DFT results

BaSrTi₂Sn₄O₁₂ (I4mm), biaxial ε∥ = +2%, (001) plane by HSE06 -> calculated smallest direct gap 3.128 eV
arsenic trichloride (R-3), external pressure of 2 GPa by evGW0@PBEsol -> calculated smallest direct gap 5.840 eV